First-principles data

Task: estimate the r²SCAN result for a Zr2NiCu(001) slab in #11 (5.9 Å film).
Answer: calculated band gap 0.00 eV